Calculated properties

Task: estimate the DD-PBE0 on HSE06 geometries result for the Y<sub>Zr</sub>-F<sub>O</sub> associate in ordered Hf<sub>0.5</sub>Zr<sub>0.5</sub>O<sub>2</sub> (space group Pc, monoclinic) (polar orthorhombic phase, Hf and Zr in alternate (001) planes, charge +1, spin 1/2, on the O site with 1 Hf and 2 Zr at a mean 2.11 Å, about C1 symmetry, nucleus: Y with 1 F at 2.20 Å and 6 O at 2.20 to 2.37 Å, part of the defect, 2.37 Å from the atom with the most spin) (remark: a lower, rearranged state exists).
Answer: net unpaired spin inside the atomic Voronoi polyhedron -0.002 electrons

Task: estimate the r2SCAN on HSE06 geometries result for Hg<sub>Al</sub> in 2H-aluminum nitride (charge +1, spin 1, about Cs symmetry, nucleus: Hg with 4 N at 2.11 to 2.26 Å, part of the defect, 2.26 Å from the atom with the most spin).
Answer: net unpaired spin inside the atomic Voronoi polyhedron 0.183 electrons

Task: estimate the PBEsol on HSE06 geometries result for the Ta<sub>Hf</sub>-Sr<sub>Hf</sub> associate in monoclinic hafnium oxide (charge 0, spin 1/2, about C1 symmetry, nucleus: Hf with 7 O at 2.03 to 2.27 Å, 3.89 Å from the atom with the most spin).
Answer: net unpaired spin inside the atomic Voronoi polyhedron 0.007 electrons

Task: estimate the r2SCAN on HSE06 geometries result for interstitial Mo in 4H-SiC (space group P63mc) (4H polytype, charge +3, spin 3/2, about C3v symmetry, nucleus: C with 4 Si at 1.88 to 2.06 Å and 1 Mo at 2.11 Å, 2.11 Å from the atom with the most spin, mean of 3 alike) (remark: the ground state is unsure).
Answer: net unpaired spin inside the atomic Voronoi polyhedron 0.224 electrons

Task: estimate the r2SCAN on HSE06 geometries result for the N<sub>O</sub>-Ca<sub>Y</sub> associate in cubic yttrium oxide (charge +2, spin 1, on the Y site with 6 O at a mean 2.28 Å, about C1 symmetry, nucleus: Y with 6 O at 2.13 to 2.62 Å, 3.37 Å from the atom with the most spin).
Answer: net unpaired spin inside the atomic Voronoi polyhedron 0.006 electrons

Q: What does DD-PBE0 on HSE06 geometries give for the Ta<sub>Zr</sub>-Ga<sub>Zr</sub> associate in monoclinic zirconia (charge +1, spin 1/2, about C1 symmetry, nucleus: Ta with 7 O at 1.95 to 2.26 Å, part of the defect, 4.1 Å from the atom with the most spin) (remark: a lower, rearranged state exists)?
A: The net unpaired spin inside the atomic Voronoi polyhedron is 0.000 electrons.

Task: estimate the PBEsol on HSE06 geometries result for the Co<sub>i</sub>-Sn<sub>Si</sub> associate in diamond cubic silicon (space group Fd-3m, cubic) (charge +1, spin 1, about C2v symmetry, nucleus: Si with 4 Si at 2.35 to 2.36 Å, 4.48 Å from the atom with the most spin, mean of 2 alike).
Answer: net unpaired spin inside the atomic Voronoi polyhedron 0.009 electrons

Q: What does PBEsol on HSE06 geometries give for Os<sub>Ga</sub> in zinc-blende gallium phosphide (space group F-43m, cubic) (charge 0, spin 1/2, about C3v symmetry, nucleus: P with 4 Ga at 2.36 Å, 6.0 Å from the atom with the most spin, mean of 3 alike)?
A: The net unpaired spin inside the atomic Voronoi polyhedron is 0.021 electrons.

Task: estimate the DD-PBE0 on HSE06 geometries result for Y<sub>Zr</sub> in zircon (ZrSiO<sub>4</sub>) (charge +1, spin 1, about C1 symmetry, nucleus: Si with 4 O at 1.60 to 1.66 Å, 3.54 Å from the atom with the most spin).
Answer: net unpaired spin inside the atomic Voronoi polyhedron -0.008 electrons

Q: What does PBEsol on HSE06 geometries give for Hf<sub>Al</sub> in θ-alumina (charge 0, spin 1/2, on the Al site with 6 O at a mean 1.93 Å, about Cs symmetry, nucleus: Al with 6 O at 1.84 to 2.00 Å, 4.39 Å from the atom with the most spin)?
A: The net unpaired spin inside the atomic Voronoi polyhedron is 0.009 electrons.

Q: What does DD-PBE0 on HSE06 geometries give for Ti on Hf's site next to a vacancy of Hf in HfSiO4 (space group I41/amd) (charge -1, spin 1/2, about C1 symmetry, nucleus: Si with 4 O at 1.58 to 1.66 Å, 3.21 Å from the atom with the most spin) (remark: this charge is never the stable one)?
A: The net unpaired spin inside the atomic Voronoi polyhedron is -0.001 electrons.

Task: estimate the DD-PBE0 on HSE06 geometries result for Ti<sub>i</sub> in diamond-cubic germanium (at the measured lattice, charge +2, spin 1, about C3v symmetry, nucleus: Ge with 4 Ge at 2.45 to 2.57 Å and 1 Ti at 2.83 Å, 2.83 Å from the atom with the most spin, mean of 3 alike).
Answer: net unpaired spin inside the atomic Voronoi polyhedron 0.043 electrons